PBEsol (partly with r²SCAN force constants) + T-matrix and Boltzmann transport gives Ni<sub>Hf</sub> in monoclinic HfO<sub>2</sub> (charge -2, 2 unpaired electrons, no free-carrier scattering, 1e20 defects/cm³, averaged over directions) (remark: the same calculation in r2SCAN missed its lab check on dopants that give free carriers; the defect's scattering is probably a little low; leaves out scattering by the defect's spin or reorientation; the host's anharmonic force constants fit less well than usual) a relative decrease in lattice thermal conductivity κ<sub>L</sub> at room temperature of 19 % and a defect contribution to the thermal resistivity at room temperature of 17 m K/kW.
PBEsol (partly with r²SCAN force constants) + T-matrix and Boltzmann transport gives Zr<sub>Al</sub> in alpha-Al<sub>2</sub>O<sub>3</sub> in R-3c, #167 (neutral, 1 unpaired electron, 1e20 defects/cm³, averaged over directions) (remark: the same calculation in r2SCAN missed its lab check; leaves out scattering by the defect's spin or reorientation; sensitive to a small gap between the defect's levels) a relative decrease in lattice thermal conductivity κ<sub>L</sub> at room temperature of 31 % and a defect contribution to the thermal resistivity at room temperature of 12 m K/kW.
PBEsol (partly with r²SCAN force constants) + T-matrix and Boltzmann transport gives O<sub>i</sub> in zinc-blende AlSb (neutral, 1e20 defects/cm³) (remark: the same calculation in r2SCAN missed its lab check; from a small supercell, whose images affect the defect strongly; rough, as an atom is too loosely held to be harmonic) a relative decrease in lattice thermal conductivity κ<sub>L</sub> at room temperature of 45 % and a defect contribution to the thermal resistivity at room temperature of 20 m K/kW.
PBEsol (partly with r²SCAN force constants) + T-matrix and Boltzmann transport gives F<sub>Te</sub> in cubic ZnTe (charge +1, F relaxed off the site, no free-carrier scattering, 1e20 defects/cm³) (remark: the same calculation in r2SCAN missed its lab check on dopants that give free carriers; the defect's scattering is probably a little low) a relative decrease in lattice thermal conductivity κ<sub>L</sub> at room temperature of 69 % and a defect contribution to the thermal resistivity at room temperature of 100 m K/kW.